Computed values

a ferroelectric Pca2_1 Hf0.5Zr0.5O2(001) film sandwiched between W(110) electrodes under short-circuit conditions (10 cation planes thick, ordered alloy, bcc W strained to fit the film, abrupt single-domain model, polarization counted from cubic fluorite) was studied in HSE06 band edges on the r2SCAN+rVV10 line-up (remark: this method missed its lab check), where its electron barrier height for polarization directed away from the interface equals 1.97 eV, its electron SBH at the interface on the head side of the polarization vector equals 2.34 eV, its hole injection barrier at the electrode from which the polarization points away equals 3.79 eV and its p-type Schottky barrier with polarisation pointing towards the interface equals 3.42 eV.
a shorted capacitor of wurtzite AlN (0001) between NiSi2(110) electrodes (8 cation planes thick, fluorite-type NiSi2 strained to fit the film, abrupt single-domain model) was studied in LDA on r2SCAN+rVV10 geometries (remark: the same calculation in HSE06 missed its lab check; an electrode reconstructed), where its electron barrier height for polarization directed away from the interface equals 1.55 eV, its electron SBH at the interface on the head side of the polarization vector equals 2.12 eV, its hole injection barrier at the electrode from which the polarization points away equals 2.79 eV and its p-type Schottky barrier with polarisation pointing towards the interface equals 2.22 eV.
Within HSE06 band edges on the r2SCAN+rVV10 line-up, a shorted capacitor of polar (Pca21) ZrO2 (111) between Ti(0001) electrodes (6 cation planes thick, hcp Ti strained to fit the film, single domain, polarization counted from cubic fluorite) (remark: this method missed its lab check; the electrode is strained by up to 7.4%; an electrode reconstructed; an interface reacted) is found to have an electron barrier height for polarization directed away from the interface of 1.32 eV, an electron SBH at the interface on the head side of the polarization vector of 1.42 eV, a hole injection barrier at the electrode from which the polarization points away of 4.19 eV and a p-type Schottky barrier with polarisation pointing towards the interface of 4.09 eV.
a shorted capacitor of wurtzite AlN (0001) between Ti-ended TiN(111) electrodes (16 cation planes thick, rock-salt TiN strained to fit the film, abrupt single-domain model) was studied in PBEsol with a finer k-mesh on r2SCAN+rVV10 geometries (remark: the same calculation in HSE06 missed its lab check; sensitive to spin), where its electron barrier height for polarization directed away from the interface equals 1.81 eV, its electron SBH at the interface on the head side of the polarization vector equals 2.10 eV, its hole injection barrier at the electrode from which the polarization points away equals 2.41 eV and its p-type Schottky barrier with polarisation pointing towards the interface equals 2.13 eV.
Within LDA on r2SCAN+rVV10 geometries, tetragonal-phase (P4mm) PbZr0.5Ti0.5O3(001) with NiO2-terminated LaNiO3(001) top and bottom contacts shorted together (17 cation planes thick, ending in PbO, ordered alloy, cubic perovskite LaNiO3 strained to fit the film, abrupt single-domain model) (remark: the same calculation in HSE06 missed its lab check; the electrode is strained by up to 5.1%; sensitive to spin; carriers spilled into the film in r2SCAN+rVV10, so barriers and fields reflect a pinned band edge, not the interface) is found to have an electron barrier height for polarization directed away from the interface of 2.54 eV, an electron SBH at the interface on the head side of the polarization vector of 1.51 eV, a hole injection barrier at the electrode from which the polarization points away of -0.19 eV and a p-type Schottky barrier with polarisation pointing towards the interface of 0.84 eV.
Within PBEsol with a finer k-mesh on r2SCAN+rVV10 geometries, a shorted capacitor of wurtzite AlN (0001) between Ir(110) electrodes (8 cation planes thick, fcc Ir strained to fit the film, abrupt single-domain model) (remark: the same calculation in HSE06 missed its lab check) is found to have an electron barrier height for polarization directed away from the interface of 2.80 eV, an electron SBH at the interface on the head side of the polarization vector of 2.32 eV, a hole injection barrier at the electrode from which the polarization points away of 1.40 eV and a p-type Schottky barrier with polarisation pointing towards the interface of 1.88 eV.
a metal-ferroelectric-metal stack of (001)-oriented P4mm BaTiO3 and Pt(001) electrodes at zero bias (13 cation planes thick, ending in BaO, fcc Pt strained to fit the film, abrupt single-domain model) was studied in LDA on r2SCAN+rVV10 geometries (remark: the same calculation in HSE06 missed its lab check), where its electron barrier height for polarization directed away from the interface equals 0.42 eV, its electron SBH at the interface on the head side of the polarization vector equals 0.75 eV, its hole injection barrier at the electrode from which the polarization points away equals 1.37 eV and its p-type Schottky barrier with polarisation pointing towards the interface equals 1.03 eV.
a ferroelectric Pca2_1 ZrO2(001) film sandwiched between W(110) electrodes under short-circuit conditions (6 cation planes thick, bcc W strained to fit the film, abrupt single-domain model, polarization counted from cubic fluorite) was studied in PBEsol on r2SCAN+rVV10 geometries (remark: the same calculation in HSE06 missed its lab check; the film is so thin that its interfaces distort its middle), where its electron barrier height for polarization directed away from the interface equals 1.33 eV, its electron SBH at the interface on the head side of the polarization vector equals 1.46 eV, its hole injection barrier at the electrode from which the polarization points away equals 2.56 eV and its p-type Schottky barrier with polarisation pointing towards the interface equals 2.43 eV.
tetragonal-phase (P4mm) PbZr0.5Ti0.5O3(001) with SrO-terminated SrIrO3(001) top and bottom contacts shorted together (17 cation planes thick, ending in (Zr,Ti)O2, ordered alloy, cubic perovskite SrIrO3 strained to fit the film, abrupt single-domain model) was studied in RPBE on r2SCAN+rVV10 geometries (remark: the same calculation in HSE06 missed its lab check; sensitive to spin; a band edge is near the Fermi level in r2SCAN+rVV10, so carriers may spill into the film), where its electron barrier height for polarization directed away from the interface equals 1.98 eV, its electron SBH at the interface on the head side of the polarization vector equals 0.02 eV, its hole injection barrier at the electrode from which the polarization points away equals 0.54 eV and its p-type Schottky barrier with polarisation pointing towards the interface equals 2.51 eV.
Within r2SCAN+rVV10, a metal-ferroelectric-metal stack of (001)-oriented P4mm KNbO3 and V(001) electrodes at zero bias (17 cation planes thick, ending in NbO2, bcc V strained to fit the film, abrupt single-domain model) (remark: the same calculation in HSE06 missed its lab check; the electrode is strained by up to 5.8%; sensitive to spin; carriers spilled into the film in r2SCAN+rVV10, so barriers and fields reflect a pinned band edge, not the interface) is found to have an electron barrier height for polarization directed away from the interface of 0.47 eV, an electron SBH at the interface on the head side of the polarization vector of -0.26 eV, a hole injection barrier at the electrode from which the polarization points away of 1.50 eV and a p-type Schottky barrier with polarisation pointing towards the interface of 2.24 eV.
Within PBEsol with a finer k-mesh on r2SCAN+rVV10 geometries, a polar orthorhombic HfO2(111) thin film (space group Pca2_1) with rhodium (111) top and bottom electrodes shorted together (6 cation planes thick, fcc Rh strained to fit the film, abrupt single-domain model, polarization counted from cubic fluorite) (remark: the same calculation in HSE06 missed its lab check) is found to have an electron barrier height for polarization directed away from the interface of 2.07 eV, an electron SBH at the interface on the head side of the polarization vector of 2.16 eV, a hole injection barrier at the electrode from which the polarization points away of 2.30 eV and a p-type Schottky barrier with polarisation pointing towards the interface of 2.21 eV.
Within LDA on r2SCAN+rVV10 geometries, a shorted capacitor of polar (Pca21) Hf0.5Zr0.5O2 (001) between Mo(110) electrodes (8 cation planes thick, ordered alloy, bcc Mo strained to fit the film, single domain, polarization counted from cubic fluorite, with Si in place of all the outermost cations at its top interface, polarized away from the top interface) (remark: the same calculation in HSE06 missed its lab check) is found to have an electron barrier height for polarization directed away from the interface of 1.22 eV, an electron SBH at the interface on the head side of the polarization vector of 1.19 eV, a hole injection barrier at the electrode from which the polarization points away of 2.81 eV and a p-type Schottky barrier with polarisation pointing towards the interface of 2.84 eV.
Within LDA on r2SCAN+rVV10 geometries, the Mo(110)/wz-Al0.67Sc0.33N(0001)/Mo(110) heterostructure under short-circuit conditions (6 cation planes thick, ordered alloy with zigzag chains of the rarer cation, bcc Mo strained to fit the film, abrupt single-domain model) (remark: the same calculation in HSE06 missed its lab check; the film is so thin that its interfaces distort its middle) is found to have an electron barrier height for polarization directed away from the interface of 0.65 eV, an electron SBH at the interface on the head side of the polarization vector of 1.10 eV, a hole injection barrier at the electrode from which the polarization points away of 2.09 eV and a p-type Schottky barrier with polarisation pointing towards the interface of 1.63 eV.
tetragonal-phase (P4mm) PbZr0.5Ti0.5O3(001) with SrO-terminated SrMoO3(001) top and bottom contacts shorted together (17 cation planes thick, ending in (Zr,Ti)O2, ordered alloy, cubic perovskite SrMoO3 strained to fit the film, abrupt single-domain model) was studied in HSE06 band edges on the r2SCAN+rVV10 line-up (remark: this method missed its lab check; carriers spilled into the film in r2SCAN+rVV10, so barriers and fields reflect a pinned band edge, not the interface), where its electron barrier height for polarization directed away from the interface equals 1.60 eV, its electron SBH at the interface on the head side of the polarization vector equals -0.25 eV, its hole injection barrier at the electrode from which the polarization points away equals 1.97 eV and its p-type Schottky barrier with polarisation pointing towards the interface equals 3.82 eV.
Within HSE06 band edges on the r2SCAN+rVV10 line-up, a wurtzite Al0.67Sc0.33N(0001) capacitor with Ti(0001) electrodes under short-circuit boundary conditions (8 cation planes thick, ordered alloy with zigzag chains of the rarer cation, hcp Ti strained to fit the film, single domain) (remark: this method missed its lab check; an electrode reconstructed; an interface reacted) is found to have an electron barrier height for polarization directed away from the interface of 1.19 eV, an electron SBH at the interface on the head side of the polarization vector of 1.47 eV, a hole injection barrier at the electrode from which the polarization points away of 2.96 eV and a p-type Schottky barrier with polarisation pointing towards the interface of 2.69 eV.
Within r2SCAN+rVV10, a shorted capacitor of polar (Pca21) Hf0.5Zr0.5O2 (001) between Nb(110) electrodes (8 cation planes thick, ordered alloy, bcc Nb strained to fit the film, abrupt single-domain model, polarization counted from cubic fluorite) (remark: the same calculation in HSE06 missed its lab check) is found to have an electron barrier height for polarization directed away from the interface of 1.13 eV, an electron SBH at the interface on the head side of the polarization vector of 0.90 eV, a hole injection barrier at the electrode from which the polarization points away of 3.50 eV and a p-type Schottky barrier with polarisation pointing towards the interface of 3.73 eV.